compound; system; functional; remark; core-level O 1s binding-energy shift (relative to its element's mean in the defect-free film) [eV]
amorphous In-Ga-Zn-O (In:Ga:Zn = 1:3:2); "O atom (neighbours Ga at 1.94 Å (which has 4 O), Ga at 1.94 Å (4 O), Zn at 2.11 Å (4 O), In at 2.24 Å (5 O); 3.72 Å from the defect) at an O vacancy (charge +2; the missing O was bonded to 2 In, 1 Ga and 1 Zn; nearest metals Ga at 2.1 Å, In at 2.3 Å, Zn at 2.5 Å, In at 2.7 Å and Ga at 3.6 Å)"; r2SCAN ΔSCF; "not checked against measurements; a learned potential made the glass; includes a lasting rearrangement of the glass; without the cell's charged background, about 0.2 eV higher per unit of positive charge"; 0.82